Formula	Space group	Method	Electrons per atom (filled shells, C 2p)	Band centre from the Fermi level (filled shells, C 2p) [eV]
rhombohedral Ti<sub>5</sub>In<sub>2</sub>C<sub>3</sub>	#166	DFT (r2SCAN)	3.4	-3.40